According to DFT-PBEsol, a copper atom occupying a carbon lattice site in β-SiC (neutral defect with 3 unpaired electrons) (remark: its small supercell probably lowers the symmetry; from a small supercell, whose images affect the defect strongly) has an on-site IFC of Cu (isotropic) of 16.7 eV/Å².